DFT results

Formula	Space group	Case	Theory	Remark	Formation energy [eV]
orthorhombic ScPtZn	Cmcm	neutral scandium-on-zinc antisite defect, 36-atom cell, chemical potentials of the pure elements	r2SCAN+D3(BJ)-ATM	-	0.11
Cd5HgS3Se3	Cm	neutral Hg-on-Cd antisite (site 2 of 5), 36-atom cell, from the pure elements	GAM	doubtful: it includes the strain energy of another functional's geometry	1.19
tetragonal GeNb₂SiSb₂	P4̄m2	neutral niobium-on-antimony antisite defect, 24-atom cell, chemical potentials of the pure elements	optB86b-vdW	doubtful: it includes the strain energy of another functional's geometry	2.46
MgZn7S4Se4	P3m1	neutral S vacancy (site 1 of 4), 48-atom cell, from the pure elements	r2SCAN+D3(BJ)	doubtful: it includes the strain energy of another functional's geometry	4.50
hexagonal Sr₂NiCuP₂	P6̄m2	neutral native phosphorus interstitial, 24-atom cell, chemical potentials of the pure elements	HSE06 hybrid DFT	doubtful: it includes the strain energy of another functional's geometry	0.23
tetragonal Al₈NP₇	P4̄m2	neutral nitrogen monovacancy, 64-atom cell, chemical potentials of the pure elements	SevenNet-0 (machine-learned potential)	-	3.63
tetragonal Sc₅CuZn₄	P4/mmm	neutral scandium monovacancy (site 1 of 3), 40-atom cell, chemical potentials of the pure elements	r2SCAN meta-GGA	-	2.19
rhombohedral Mo₃IrPtAl₃	R3	neutral iridium-on-platinum antisite defect, 32-atom cell, chemical potentials of the pure elements	DFT (PBEsol)	-	0.00
trigonal V₂Mo₇	P3̄m1	neutral molybdenum-on-vanadium antisite defect, 36-atom cell, Mo-rich growth conditions	PET-OMat-S (machine-learned potential)	-	-0.05
orthorhombic La₅Ru₂Zn	Fmmm	neutral ruthenium monovacancy, 32-atom cell, chemical potentials of the pure elements	DFT (PBEsol)	doubtful: it relaxed to a cell whose proportions differ from the given one's by over 8%	1.10
tetragonal RhIn₆	P4/mmm	neutral indium-on-rhodium antisite defect, 28-atom cell, Rh-rich growth conditions	SevenNet-l3i5 (machine-learned potential)	doubtful: it relaxed to a cell whose proportions differ from the given one's by over 8%	1.77
orthorhombic Ca₆Pd₅Ag	Cmmm	neutral palladium monovacancy (site 3 of 3), 36-atom cell, chemical potentials of the pure elements	r2SCAN meta-GGA	-	1.24